DFT results

formula	system	method	result
one Y atom on free-standing pristine monolayer 1H-MoSe2	at the transition state for passing through	r²SCAN+rVV10	deformation energy of the sheet 6.87 eV
one Fe atom on free-standing monolayer GaSe with one Se vacancy in the upper face	at the transition state for passing through	r²SCAN+rVV10	deformation energy of the sheet 0.87 eV
one W atom on freestanding single-layer h-BN with an isolated B monovacancy	at the transition state for passing through	r²SCAN+rVV10	deformation energy of the sheet 1.19 eV
isolated Ar atom on suspended monolayer h-BN with one N monovacancy	the relaxed defect's two sides differ, and one is called the upper, at the transition state for passing through	r²SCAN+rVV10	sheet deformation energy 5.02 eV; total magnetization 1 μ_B; size of the largest atomic moment that opposes the main one (in its PAW sphere) 0.36 μB; size of the largest atomic moment (in its PAW sphere) 0.37 μB